Calculated properties

Calculations on WGe₂ (tungsten digermanide) in I4/mmm, No. 139 (uniaxial [100] strain of -0.75%) with HSE yield a calculated bandgap of 0.00 eV. With HSE, we obtain for SrPtZnAl₂ in I4mm, No. 107 a calculated bandgap of 0.00 eV. Calculations on MgCdO₂ in R3̄m, No. 166 with SCAN yield a calculated bandgap of 1.95 eV. With DSH, we obtain for ScGaAl₂N₄ in Pm, No. 6 (at p = 8 GPa) a calculated bandgap of 5.04 eV.